Calculated properties

Crystal  Case  Method  Remark  Isotropic ¹⁷O hyperfine coupling [MHz]  Principal ¹⁷O hyperfine value (smallest in size) [MHz]  Principal ¹⁷O hyperfine value (middle in size) [MHz]  Principal ¹⁷O hyperfine value (largest in size) [MHz]
amorphous oxide with a metal composition of In:Ga:Zn = 2:1:1  O atom (neighbours Zn at 1.97 Å (which has 4 O), In at 2.09 Å (5 O), In at 2.16 Å (4 O), In at 2.39 Å (6 O); 3.8 Å from the defect) at an O vacancy (charge +1; the missing O was bonded to 2 In, 1 Ga and 1 Zn; nearest metals Ga at 2.2 Å, Zn at 2.2 Å, In at 2.4 Å, In at 2.7 Å and In at 3.2 Å)  HSE06 on r²SCAN geometries  not checked against measurements; a learned potential made the glass; this form is never the stable one in HSE06  -109  -86.0  -87.0  -154
amorphous oxide with a metal composition of In:Ga:Zn = 1:1:2  O atom (neighbours Ga at 1.88 Å (which has 3 O), Ga at 1.88 Å (4 O), In at 2.17 Å (4 O); 5.83 Å from the defect) at an O vacancy (charge +1; the missing O was bonded to 2 Ga and 1 Zn; nearest metals Ga at 1.9 Å, Zn at 2.3 Å, Ga at 2.4 Å, Zn at 3.1 Å and Ga at 3.5 Å)  HSE06 on r²SCAN geometries  not checked against measurements; a learned potential made the glass; this form is never the stable one in HSE06  -111  -101  -101  -131
amorphous oxide with a metal composition of In:Ga:Zn = 1:4:1  O atom (neighbours Ga at 1.86 Å (which has 3 O), Zn at 2.00 Å (4 O), Zn at 2.05 Å (5 O), In at 2.13 Å (5 O); 3.58 Å from the defect) at an O vacancy holding one H (charge 0; as H on metal; the missing O was bonded to 1 In and 2 Ga; nearest metals Ga at 1.7 Å, Ga at 1.9 Å, In at 2.4 Å, Ga at 3.4 Å and Zn at 3.5 Å)  LAK on r²SCAN geometries  not checked against measurements; a learned potential made the glass; it may ionize in a larger cell; this form is never the stable one in HSE06  -72.5  -63.3  -63.4  -90.8
amorphous gallium zinc oxide with an atomic Ga:Zn ratio of 1:1  O atom (neighbours Ga at 1.82 Å (which has 3 O), Zn at 1.90 Å (4 O), Ga at 1.96 Å (5 O); 3.02 Å from the defect) at an O vacancy holding one H (charge 0; as H on metal; the missing O was bonded to 1 Ga and 3 Zn; nearest metals Zn at 1.8 Å, Zn at 1.9 Å, Ga at 1.9 Å, Ga at 2.9 Å and Zn at 3.0 Å)  LAK on r²SCAN geometries  not checked against measurements; a learned potential made the glass; it may ionize in a larger cell; this form is never the stable one in HSE06  -66.7  -57.5  -57.7  -84.8
amorphous oxide with a metal composition of In:Ga:Zn = 2:1:2  O atom (neighbours Ga at 1.93 Å (which has 4 O), In at 2.20 Å (4 O), In at 2.31 Å (6 O), In at 2.35 Å (6 O); 2.48 Å from the defect) at an O vacancy with one H 3.6 Å away (charge 0; as H on metal; the missing O was bonded to 1 In, 1 Ga and 1 Zn; the metals nearest to the vacant site are In at 1.9 Å, In at 2.0 Å, In at 2.1 Å, In at 3.3 Å and In at 3.8 Å)  HSE06 on r²SCAN geometries  not checked against measurements; a learned potential made the glass; this form is never the stable one in HSE06  -57.9  -47.4  -47.6  -78.7
amorphous indium gallium oxide with an atomic In:Ga ratio of 1:2  O atom (neighbours Ga at 1.90 Å (which has 4 O), In at 2.21 Å (5 O), In at 2.21 Å (6 O), In at 2.44 Å (4 O); 3.49 Å from the defect) at an O vacancy holding one H (charge 0; as H on metal; the missing O was bonded to 1 In and 2 Ga; nearest metals Ga at 1.7 Å, In at 2.1 Å, Ga at 2.4 Å, In at 3.0 Å and Ga at 3.6 Å)  LAK on r²SCAN geometries  not checked against measurements; a learned potential made the glass; it may ionize in a larger cell; this form is never the stable one in HSE06  -121  -107  -107  -148
amorphous oxide with a metal composition of In:Ga:Zn = 3:1:1  O atom (neighbours Ga at 1.85 Å (which has 3 O), In at 2.15 Å (5 O), In at 2.32 Å (5 O), In at 2.34 Å (5 O); 2.86 Å from the defect) at an O vacancy holding one H (charge 0; as H on metal; the missing O was bonded to 2 In and 2 Zn; nearest metals Zn at 1.8 Å, In at 2.1 Å, Zn at 2.5 Å, In at 2.5 Å and Zn at 3.7 Å)  HSE06 on r²SCAN geometries  not checked against measurements; a learned potential made the glass; it may ionize in a larger cell; this form is never the stable one in HSE06  -65.6  -56.7  -57.0  -83.1
amorphous oxide with a metal composition of In:Ga:Zn = 2:3:1  O atom (neighbours Zn at 2.01 Å (which has 5 O), In at 2.15 Å (6 O), In at 2.22 Å (4 O), In at 2.28 Å (6 O); 3.53 Å from the defect) at an O vacancy holding one H (charge 0; as H on metal; the missing O was bonded to 1 In, 1 Ga and 1 Zn; nearest metals Ga at 1.9 Å, Zn at 2.0 Å, In at 2.1 Å, In at 3.2 Å and In at 3.2 Å)  HSE06 on r²SCAN geometries  not checked against measurements; a learned potential made the glass; it may ionize in a larger cell; this form is never the stable one in HSE06  -111  -100  -100  -134
amorphous gallium zinc oxide with an atomic Ga:Zn ratio of 5:1  O atom (neighbours Ga at 1.86 Å (which has 4 O), Ga at 1.90 Å (3 O), Ga at 1.92 Å (5 O); 3.07 Å from the defect) at an O vacancy holding one H (charge 0; as H on metal; the missing O was bonded to 3 Ga and 1 Zn; nearest metals Ga at 1.6 Å, Ga at 1.9 Å, Ga at 2.0 Å, Zn at 2.6 Å and Ga at 3.5 Å)  HSE06 on r²SCAN geometries  not checked against measurements; a learned potential made the glass; this form is never the stable one in HSE06  -60.7  -46.2  -46.3  -89.6
amorphous In-Ga-Zn oxide (In:Ga:Zn = 1:1:4)  O atom (neighbours Zn at 1.90 Å (which has 4 O), Zn at 1.95 Å (4 O), Zn at 1.95 Å (3 O), Zn at 2.11 Å (4 O); 3.54 Å from the defect) at an O vacancy (charge +1; the missing O was bonded to 4 Zn; nearest metals Zn at 1.8 Å, Zn at 2.1 Å, Zn at 3.1 Å, Zn at 3.2 Å and In at 3.4 Å)  r2SCAN meta-GGA  not checked against measurements; a learned potential made the glass; it may ionize in a larger cell; this form is never the stable one in HSE06  -42.7  -33.7  -33.8  -60.5
Ga2O3 (amorphous)  O atom (neighbours Ga at 1.89 Å (which has 3 O), Ga at 1.91 Å (4 O), Ga at 1.92 Å (4 O); 3.58 Å from the defect) at an O vacancy holding one H (charge 0; as H on metal; the missing O was bonded to 4 Ga; nearest metals Ga at 1.7 Å, Ga at 2.2 Å, Ga at 2.2 Å, Ga at 2.3 Å and Ga at 3.4 Å)  HSE06 on r²SCAN geometries  not checked against measurements; a learned potential made the glass; this form is never the stable one in HSE06  -96.0  -84.0  -85.0  -120
low-density a-InGaZnO4 model with ρ = 5.24 g·cm⁻³  O atom (neighbours Zn at 2.02 Å (which has 4 O), In at 2.07 Å (6 O), Zn at 2.14 Å (5 O), In at 2.18 Å (4 O); 5.28 Å from the defect) at an O vacancy holding one H (charge 0; as H on metal; the missing O was bonded to 2 Ga and 1 Zn; nearest metals Ga at 1.7 Å, Zn at 2.0 Å, Ga at 2.3 Å, Zn at 3.0 Å and Zn at 3.4 Å)  HSE06 on r²SCAN geometries  not checked against measurements; a learned potential made the glass; it may ionize in a larger cell; this form is never the stable one in HSE06  -70.7  -56.0  -56.1  -99.9
amorphous In-Zn oxide (In:Zn = 1:2)  O atom (neighbours Zn at 2.05 Å (which has 5 O), In at 2.18 Å (5 O), In at 2.25 Å (6 O), In at 2.31 Å (5 O); 3.13 Å from the defect) at an O vacancy with one H 2.0 Å away (charge 0; as H on metal; the missing O was bonded to 2 In and 2 Zn; the metals nearest to the vacant site are Zn at 1.9 Å, In at 2.0 Å, In at 2.2 Å, Zn at 3.0 Å and Zn at 3.3 Å)  LAK on r²SCAN geometries  not checked against measurements; a learned potential made the glass; it may ionize in a larger cell; this form is never the stable one in HSE06  -38.5  -30.7  -30.8  -53.9
amorphous indium zinc oxide with an atomic In:Zn ratio of 1:5  O atom (neighbours Zn at 2.00 Å (which has 4 O), Zn at 2.00 Å (4 O), Zn at 2.06 Å (4 O), Zn at 2.08 Å (3 O), Zn at 2.20 Å (4 O); 4.05 Å from the defect) at an O vacancy holding one H (charge 0; as H on metal; the missing O was bonded to 1 In and 3 Zn; nearest metals Zn at 1.7 Å, Zn at 2.0 Å, Zn at 2.2 Å, In at 2.7 Å and Zn at 3.2 Å)  r2SCAN meta-GGA  not checked against measurements; a learned potential made the glass  -43.8  -27.6  -27.7  -76.0
amorphous In-Ga-Zn oxide (In:Ga:Zn = 4:2:3)  O atom (neighbours Zn at 1.88 Å (which has 3 O), Zn at 1.97 Å (4 O), In at 2.00 Å (4 O); 2.32 Å from the defect) at an O vacancy holding one H (charge 0; as H on metal; the missing O was bonded to 2 In and 1 Zn; nearest metals Zn at 1.9 Å, In at 1.9 Å, In at 2.9 Å, In at 2.9 Å and Ga at 3.2 Å)  r2SCAN meta-GGA  not checked against measurements; a learned potential made the glass; this form is never the stable one in HSE06  -14.8  -4.4  -4.8  -35.1
amorphous oxide with a metal composition of In:Ga:Zn = 1:3:6  O atom (neighbours Ga at 1.86 Å (which has 3 O), Zn at 1.93 Å (5 O), Zn at 1.99 Å (4 O); 3.92 Å from the defect) at an O vacancy holding one H (charge 0; as H on metal; the missing O was bonded to 2 Ga and 2 Zn; nearest metals Ga at 1.8 Å, Ga at 2.1 Å, Zn at 2.5 Å, Zn at 2.9 Å and Zn at 2.9 Å)  LAK on r²SCAN geometries  not checked against measurements; a learned potential made the glass; this form is never the stable one in HSE06  -68.7  -54.3  -54.6  -97.4
amorphous Ga-Zn oxide (Ga:Zn = 1:2)  O atom (neighbours Ga at 1.83 Å (which has 3 O), Ga at 1.88 Å (5 O), Zn at 2.01 Å (4 O); 2.88 Å from the defect) at an O vacancy holding one H (charge 0; as H on metal; the missing O was bonded to 3 Ga; nearest metals Ga at 1.7 Å, Ga at 1.9 Å, Ga at 2.3 Å, Zn at 3.4 Å and Zn at 3.7 Å)  r2SCAN meta-GGA  not checked against measurements; a learned potential made the glass; it may ionize in a larger cell; this form is never the stable one in HSE06  -91.0  -83.0  -84.0  -105
amorphous In-Ga-Zn oxide (In:Ga:Zn = 10:1:1)  O atom (neighbours In at 2.16 Å (which has 5 O), In at 2.30 Å (6 O), In at 2.30 Å (4 O), In at 2.40 Å (5 O), In at 2.48 Å (5 O); 2.68 Å from the defect) at an O vacancy holding one H (charge 0; as H on metal; the missing O was bonded to 2 In and 1 Ga; nearest metals Ga at 2.1 Å, In at 2.4 Å, In at 2.8 Å, In at 3.2 Å and In at 3.5 Å)  LAK on r²SCAN geometries  not checked against measurements; a learned potential made the glass; it may ionize in a larger cell; this form is never the stable one in HSE06  -54.2  -45.7  -46.1  -70.8